When a substitutional niobium impurity at the tantalum site in hexagonal TaMoC2 (#187) (doped with 25% niobium) is calculated with DFT-PBEsol, the density of states within about 0.4 eV of the Fermi level is 0.508 states/eV per atom. We ran DFT (LDA) on La3YAs4 (I4/mmm) and found that its density of states within about 0.4 eV of the Fermi level is 0.164 states/eV per atom. We ran DFT (r2SCAN) on orthorhombic MnFe2Co2 (#44) and found that its density of states within about 0.4 eV of the Fermi level is 0.983 states/eV per atom, its spin polarisation near the Fermi level is -39.32 % and its largest spin moment on one atom is 2.961 μB. When orthorhombic Fe3PtNi8 (#47) is calculated with DFT-PBE, the density of states within about 0.4 eV of the Fermi level is 0.810 states/eV per atom, the spin polarisation near the Fermi level is -56.57 % and the largest spin moment on one atom is 2.964 μB. We ran DFT-PBE on tetragonal Bi2Ta3NbGe4Sb2 (#107) and found that its density of states within about 0.4 eV of the Fermi level is 0.303 states/eV per atom. We ran DFT (r2SCAN) on a substitutional antimony impurity at the tin site in trigonal SnSiGe2 (#156) (doped at 1 in 9, biaxially strained by +2% in the (0001) plane) (remark: doubtful) and found that its density of states within about 0.4 eV of the Fermi level is 0.121 states/eV per atom. We ran LAK on cubic CoCu2 (#225) and found that its density of states within about 0.4 eV of the Fermi level is 0.383 states/eV per atom, its spin polarisation near the Fermi level is -29.75 % and its largest spin moment on one atom is 1.993 μB. When trigonal Nb4WCN4 (#156) is calculated with optB88-vdW, the density of states within about 0.4 eV of the Fermi level is 0.222 states/eV per atom. When a neutral tin antisite on the gold site (next to 9 Au and 3 Sn) in rhombohedral Au5Sn (#155) (24-atom supercell) is calculated with DFT (LDA) (remark: doubtful), the density of states within about 0.4 eV of the Fermi level is 0.304 states/eV per atom. We ran DFT-PBEsol on the neutral aluminum vacancy in 211 MAX phase V2AlC (32-atom supercell) and found that its density of states within about 0.4 eV of the Fermi level is 0.623 states/eV per atom. We ran DFT-PBEsol on fluorite-type LuH2 and found that its density of states within about 0.4 eV of the Fermi level is 0.192 states/eV per atom. When orthorhombic MnFePtNi9 (#38) is calculated with DFT-PBEsol, the density of states within about 0.4 eV of the Fermi level is 1.169 states/eV per atom, the spin polarisation near the Fermi level is -33.92 %, the largest spin moment on one atom is 3.194 μB and the energy of mixing from Mn2PtNi9 and Fe2PtNi9 in the Cmmm structure is 0.225 meV/atom. We ran DFT-PBEsol on cubic Co3RhAl4 (#229) and found that its density of states within about 0.4 eV of the Fermi level is 0.424 states/eV per atom. When a neutral native nitrogen interstitial in hexagonal HfTiN2 (#187) (36-atom supercell) is calculated with DFT-PBEsol, the density of states within about 0.4 eV of the Fermi level is 0.273 states/eV per atom. We ran DFT-PBE on a substitutional boron impurity at the carbon site in Ta3AlC2 MAX phase (1/16 substitution) and found that its density of states within about 0.4 eV of the Fermi level is 0.230 states/eV per atom. We ran TPSS on a neutral Ru-on-Pt antisite in Ru3Pt (Pm-3m) (32-atom cell) and found that its density of states within about 0.4 eV of the Fermi level is 1.024 states/eV per atom. We ran BLYP on SrCaFe4As4 (Cmmm) and found that its density of states within about 0.4 eV of the Fermi level is 0.727 states/eV per atom. We ran revPBE on hexagonal Ti2GaAs3 (#187) and found that its density of states within about 0.4 eV of the Fermi level is 0.481 states/eV per atom. When Bi substituting for As in SrCuNiAs2 (I-4m2) (1 in 10) is calculated with DFT-PBEsol, the density of states within about 0.4 eV of the Fermi level is 0.424 states/eV per atom. When a neutral Ti interstitial in Ti2C (Fd-3m) (24-atom cell) is calculated with DFT-PBE, the density of states within about 0.4 eV of the Fermi level is 0.628 states/eV per atom. When hexagonal Ti4HgPbC2 (#187) is calculated with optB88-vdW, the density of states within about 0.4 eV of the Fermi level is 0.504 states/eV per atom. We ran DFT-PBEsol on N substituting for O (4-fold site) in SrNbO3 (C2/m) (1 in 18) and found that its density of states within about 0.4 eV of the Fermi level is 0.223 states/eV per atom. We ran DFT (r2SCAN) on trigonal Co2NiSi6 (#164) and found that its density of states within about 0.4 eV of the Fermi level is 0.211 states/eV per atom. When tetragonal Ba2TiNbO6 (#123) is calculated with RPBE, the density of states within about 0.4 eV of the Fermi level is 0.218 states/eV per atom.